Calculated properties

fluorine-passivated Si(100)-2×1 surface with one fluorine atom on each dimer atom, etch step (*Si)SiF3 + H2O(g) → *SiH + SiF3(OH)(g) (H2O breaking the last Si-Si back bond; once the site has reacted with 2 F2), supercell cross-section 1.18 nm² by HSE06-D3(BJ)//r2SCAN+rVV10 (remark: its k-points omit Γ, so the gap may be too wide; the saddle covers only a later part of the step) => theoretical gap of the thin slab with its surface states (at the transition state) 1.55 eV